First-principles data

Compound & Case & Theory & Remark & ²⁷Al isotropic hyperfine coupling constant [MHz] & ²⁷Al anisotropic hyperfine constant b (A∥ = a + 2b) [MHz] \\
\hline
sapphire (Al2O3) & H_{i}–F_{O} complex, charge -1, spin 1/2, about C1 symmetry, nucleus: Al with 1 F at 1.82 Å and 5 O at 1.91 to 2.06 Å, 2.66 Å from the atom with the most spin & r2SCAN on HSE06 geometries & this charge is never the stable one; the isotropic part lacks core polarization & 409 & 16.3 \\
AlN & v_{N}–O_{N} complex, charge -1, spin 1/2, about Cs symmetry, nucleus: Al with 3 N at 1.91 to 1.95 Å, 2.65 Å from the atom with the most spin, mean of 2 alike & DD-PBE0 on HSE06 geometries & the isotropic part lacks core polarization & 340 & 19.5 \\